ZnInGaO4 in R3m, Si_In defect, ordered structure, +1 charge state by PBEsol (remark: its small supercell probably lowers the symmetry) -> on-site IFC of Si (softest axis) 15.9 eV/Å², middle eigenvalue of the on-site force-constant matrix of Si 19.4 eV/Å², largest eigenvalue of the on-site force-constant matrix of Si 19.5 eV/Å²
InAs, Si_In defect, net charge +1 e by PBEsol (remark: the host's gap nearly or wholly closes in this functional) -> direction-independent on-site spring constant k of silicon 10.1 eV/Å²
AlSb, Si_Sb defect, net charge -1 e by HSE06 -> direction-independent on-site spring constant k of silicon 10.8 eV/Å²
Ge, Si_Ge defect, charge-neutral by r2SCAN -> direction-independent on-site spring constant k of silicon 12.3 eV/Å²
AlN, Si_i defect, net charge +2 e by HSE06 (remark: rough, as a distortion around the defect is nearly unstable) -> on-site IFC of Si (softest axis) 29.8 eV/Å², middle eigenvalue of the on-site force-constant matrix of Si 29.8 eV/Å², largest eigenvalue of the on-site force-constant matrix of Si 32.3 eV/Å²
GaN, Si_N defect, net charge -1 e by HSE06 -> on-site IFC of Si (softest axis) 23.1 eV/Å², middle eigenvalue of the on-site force-constant matrix of Si 23.1 eV/Å², largest eigenvalue of the on-site force-constant matrix of Si 23.9 eV/Å²
c-BP, Si_B defect, net charge +1 e by r2SCAN -> direction-independent on-site spring constant k of silicon 23.6 eV/Å²